DFT results

When an In atom (neighbours O at 2.11, 2.15, 2.16, 2.19, 2.27 and 2.35 Å; nearest metal In at 3.14 Å; 4.57 Å from the defect) at an O vacancy holding one H (charge 0; as H on metal; the missing O was bonded to 2 In and 2 Zn; nearest metals Zn at 1.8 Å, Zn at 2.0 Å, Ga at 3.3 Å, In at 3.3 Å and In at 3.4 Å) in low-density a-InGaZnO<sub>4</sub> model with ρ = 5.24 g·cm⁻³ is calculated with r²SCAN (remark: a learned potential made the glass; it may ionize in a larger cell; this form is never the stable one in HSE06), the site-projected s spin magnetisation (PAW sphere) is 0.005 electrons, the p-electron spin moment of the atom within its PAW sphere is 0.000 electrons and the n<sub>d</sub>↑ − n<sub>d</sub>↓ in the atom's PAW sphere is 0.000 electrons. We ran HSE06 on r2SCAN geometries on a Zn atom (neighbours O at 1.90, 1.92 and 1.93 Å; nearest metal Ga at 3.20 Å; 2.56 Å from the defect) at an O vacancy holding one H (charge 0; as H on metal; the missing O was bonded to 2 Ga and 2 Zn; nearest metals Zn at 1.8 Å, Ga at 2.1 Å, Zn at 2.6 Å, Ga at 2.8 Å and Zn at 3.1 Å) in a-GaZnO (Ga:Zn = 1:1) (remark: a learned potential made the glass; it may ionize in a larger cell; this form is never the stable one in HSE06) and found that its site-projected s spin magnetisation (PAW sphere) is 0.019 electrons, its p-electron spin moment of the atom within its PAW sphere is 0.007 electrons and its n<sub>d</sub>↑ − n<sub>d</sub>↓ in the atom's PAW sphere is 0.000 electrons. We ran HSE06 on r2SCAN geometries on an O atom (neighbours Ga at 1.91 Å (which has 3 O), Ga at 1.92 Å (4 O), Zn at 2.03 Å (5 O), Zn at 2.07 Å (4 O); 3.08 Å from the defect) at an O vacancy holding one H (charge 0; as H on metal; the missing O was bonded to 3 Ga; nearest metals Ga at 1.7 Å, Ga at 1.9 Å, Ga at 2.3 Å, Zn at 3.4 Å and Zn at 3.7 Å) in amorphous Ga-Zn oxide (Ga:Zn = 1:2) (remark: a learned potential made the glass; it may ionize in a larger cell; this form is never the stable one in HSE06) and found that its site-projected s spin magnetisation (PAW sphere) is 0.011 electrons and its p-electron spin moment of the atom within its PAW sphere is 0.025 electrons. We ran HSE06 on r2SCAN geometries on an In atom (neighbours O at 2.04, 2.10 and 2.12 Å; nearest metal Ga at 3.12 Å; 1.94 Å from the defect) with the most spin in its sphere at an O vacancy holding one H (charge 0; as H on metal; the missing O was bonded to 2 In and 2 Zn; nearest metals In at 1.9 Å, Zn at 2.2 Å, In at 2.3 Å, Zn at 2.3 Å and In at 3.3 Å) in amorphous InGaZnO_x (In/Ga/Zn molar ratio 4/2/3) (remark: a learned potential made the glass; this form is never the stable one in HSE06) and found that its site-projected s spin magnetisation (PAW sphere) is 0.129 electrons, its p-electron spin moment of the atom within its PAW sphere is 0.083 electrons and its n<sub>d</sub>↑ − n<sub>d</sub>↓ in the atom's PAW sphere is 0.005 electrons. When an O atom (neighbours Ga at 1.89 Å (which has 3 O), Ga at 1.91 Å (4 O), Ga at 1.92 Å (4 O); 3.58 Å from the defect) at an O vacancy holding one H (charge 0; as H on metal; the missing O was bonded to 4 Ga; nearest metals Ga at 1.7 Å, Ga at 2.2 Å, Ga at 2.2 Å, Ga at 2.3 Å and Ga at 3.4 Å) in Ga<sub>2</sub>O<sub>3</sub> in the amorphous phase is calculated with r²SCAN (remark: a learned potential made the glass; this form is never the stable one in HSE06), the site-projected s spin magnetisation (PAW sphere) is 0.010 electrons and the p-electron spin moment of the atom within its PAW sphere is 0.055 electrons.